With transition-state theory on rev-vdW-DF2//r²SCAN+rVV10, we obtain for the reaction O-H* + SiH(NMe2)3 → O-SiH(NMe2)2* + HNMe2 (SiH(NMe2)3 = tris(dimethylamino)silane) at a full inhibitor layer of (dimethylamino)trimethylsilane (bound by SiMe3(NMe2) + H* → SiC3H9* + C2H7N; 0.7 per nm²) on SiOCH, modeled as methylated amorphous SiO2 with 2.8 Si-CH3 and 1.4 OH per nm² (1.45 nm² cell, gas at 10 Pa) (remark: not checked against measurements; one patch of a glass that a learned potential made; the slab may have a lower form; with estimated vibrations) a log10 of the net rate per site in s⁻¹, ignoring competing reactions (150 °C) of -20.1, a log10 of the net rate per site in s⁻¹, ignoring competing reactions (250 °C) of -16.9 and a log10 of the net rate per site in s⁻¹, ignoring competing reactions (350 °C) of -14.7.
With transition-state theory on optB88-vdW//r²SCAN+rVV10, we obtain for the reaction [C4H9S]* + Ru(PhEt)(Et-chd) → [C4H9S]Ru(PhEt)* + Et-chd (Ru(PhEt)(Et-chd) = (1-ethyl-1,4-cyclohexadiene)(ethylbenzene)ruthenium) at a full inhibitor layer of butanethiol (bound by BuSH → C4H9S* + ½ H2; 6.1 per nm²), less one molecule per cell, on bare copper(111) (1.48 nm² cell, gas at 10 Pa) (remark: not checked against measurements; from a constrained structure, not a true saddle; its electronic state is in doubt; the final products' energy is unknown; with estimated vibrations) a log10 of the net rate per site in s⁻¹, ignoring competing reactions (150 °C) of -35.0, a log10 of the net rate per site in s⁻¹, ignoring competing reactions (250 °C) of -28.2 and a log10 of the net rate per site in s⁻¹, ignoring competing reactions (350 °C) of -23.6.
Calculations on the reaction HfCl4 → HfCl3* + Cl* at a full inhibitor layer of imidazole (bound by imidazole + OH* → C3H3N2* + H2O; 3.3 per nm²) on amorphous HfO2 with 6.7 OH/nm² (1.19 nm² cell, gas at 10 Pa) with transition-state theory on HSE06-D3(BJ)//r²SCAN+rVV10 (remark: not checked against measurements; from a constrained structure, not a true saddle; one patch of a glass that a learned potential made; the product can fall back, so it assumes a further step that takes 1 s; with estimated vibrations) yield a log10 of the net rate per site in s⁻¹, ignoring competing reactions (150 °C) of -4.8, a log10 of the net rate per site in s⁻¹, ignoring competing reactions (250 °C) of -3.6 and a log10 of the net rate per site in s⁻¹, ignoring competing reactions (350 °C) of -2.9.
Calculations on the reaction Ru(acac)2(CO)2 → Ru(acac)2(CO)* + CO* (Ru(acac)2(CO)2 = bis(acetylacetonato)dicarbonylruthenium) at a full inhibitor layer of bis(dimethylamino)dimethylsilane (bound by SiMe2(NMe2)2 → SiC6H17N2* + ½ H2; 1.9 per nm²) on bare ruthenium(0001) (1.57 nm² cell, gas at 10 Pa) with transition-state theory on rev-vdW-DF2//r²SCAN+rVV10 (remark: not checked against measurements; from a constrained structure, not a true saddle; the inhibitors move aside, over an unknown barrier; the top may be a constrained point on the way into the layer; the top may be too high; with estimated vibrations) yield a log10 of the net rate per site in s⁻¹, ignoring competing reactions (150 °C) of -19.0, a log10 of the net rate per site in s⁻¹, ignoring competing reactions (250 °C) of -16.0 and a log10 of the net rate per site in s⁻¹, ignoring competing reactions (350 °C) of -14.3.
Calculations on the reaction MoCl5 → MoCl4* + Cl* at a full inhibitor layer of p-toluidine (bound by toluidine → C7H8N* + ½ H2; 5.6 per nm²) on clean TiN(100) (1.78 nm² cell, gas at 10 Pa) with transition-state theory on rev-vdW-DF2//r²SCAN+rVV10 (remark: not checked against measurements; from a constrained structure, not a true saddle; the adsorbed precursor is ionized, so this holds only at about one per cell; the final products' energy is unknown; the top may be a constrained point on the way into the layer; with estimated vibrations) yield a log10 of the net rate per site in s⁻¹, ignoring competing reactions (250 °C) of -62.6, a log10 of the net rate per site in s⁻¹, ignoring competing reactions (400 °C) of -49.2 and a log10 of the net rate per site in s⁻¹, ignoring competing reactions (550 °C) of -40.6.